Ga2GeTe (I-42d, tetragonal), pair: Ge Te / PET-MAD, in a cluster expansion on structures that the potential relaxed and DFT didn't / disordering temperature by a learned potential's cluster expansion 930 K / temperature of full disorder by a learned potential's cluster expansion 940 K / share of antisites at 1000 K by a learned potential's cluster expansion 50 % / ordering energy by a learned potential's cluster expansion 59 meV per atom
Ca2PdCu (P21/m), pair: Cu Pd / PET-MAD, in a cluster expansion on structures that the potential relaxed and DFT didn't / disordering temperature by a learned potential's cluster expansion 220 K / temperature of full disorder by a learned potential's cluster expansion 250 K / share of antisites at 1000 K by a learned potential's cluster expansion 50 % / ordering energy by a learned potential's cluster expansion 13 meV per atom